Calculated properties

| formula | space group | theory | remark | net spin moment [μB per atom] |
|---|---|---|---|---|
| chalcopyrite BeSiN2 | I-42d | r2SCAN | - | 0.00 |
| Ba2CdO3 | Pnma | r²SCAN+rVV10 | - | 0.00 |
| yttrium molybdate (Y2Mo3O12) | R-3c | r2SCAN | - | 0.00 |
| Co3AlSi3 | Ia-3d | r2SCAN | the magnetic order is undecided | 0.03 |
| La3AlO6 | Pnma | HSE06 | - | 0.00 |
| KZr2N3 | R3m | r2SCAN | - | 0.00 |
| TaNb2N3 | P-6m2 | PBEsol | - | 0.00 |
| Cs5LaBi4Te10 | C2/m | r²SCAN+rVV10 | - | 0.00 |
| NbCu3Po4 | P-43m | r2SCAN | - | 0.00 |
| Y10Pt5Bi | I422 | r2SCAN | - | 0.00 |
| SrIr3GaAl2 | P4/nmm | r²SCAN+rVV10 | - | 0.00 |
| Ga2Nb5O10 | Amm2 | r2SCAN | - | 0.00 |